First-principles data

[PBEsol] Sc3NiAu2 (P-3m1) (remark: without LO-TO splitting): ω_max(Γ) = 241 cm^-1
[HSE06] Fe2Pd7 (Fmmm), (001) surface, 11.6 Å film (remark: doubtful: it includes the strain energy of another functional's geometry): γ_surf = 1.64 J/m2